formula  system  method  remark  transition level above valence band of Si (0/-1) [eV]
SiO2 layer on Si(001)  Si dangling bond (backed by three Si, a model of the Pb1 centre) near the interface, 0.7 angstroms inside the silicon from interface 2  TASK  one site in one model; the same calculation in HSE06 failed its lab check  0.72